Q: What does DFT-PBEsol give for CdCu2SiSTeSe2 in Cm?
A: The compression modulus is 69 GPa.

Q: What does DFT-HSE06 give for Mg2Zn3CdSe4Te2 in P1?
A: The calculated VBM–CBM gap is 2.38 eV.

Task: estimate the DFT-r2SCAN result for ScLaCa2 in P4mm (fixed Ca2LaY cell).
Answer: ρ_0λ within the basal plane 39.65 10⁻¹⁶ Ω m² and out-of-plane (c-axis) ρλ product 73.51 10⁻¹⁶ Ω m²

Task: estimate the PBEsol+U+SOC result for AgPdLu2 in P4/mmm (fixed Y2PdAg cell).
Answer: calculated VBM–CBM gap 0.00 eV

Task: estimate the GAM result for TiVMo2O6 in R3.
Answer: total magnetic moment per atom 0.41 Bohr magnetons per atom

Q: What does DFT-r2SCAN give for Ge2BiSbSe5 in Cm?
A: The calculated smallest direct gap is 0.392 eV.

Task: estimate the r²SCAN+SOC result for Be3Fe in P4/mmm (-1.6% axial strain in the [110] direction) (remark: not the ground state).
Answer: density of states within about 0.4 eV of the Fermi energy 0.419 states/eV per atom, largest local magnetic moment (spin contribution) 1.542 Bohr magnetons and max. abs. orbital moment on a single atom 0.025 Bohr magnetons

Task: estimate the rVV10 result for Mg2GeZnO4 in Pmm2.
Answer: V/N 11.6 Å³ per atom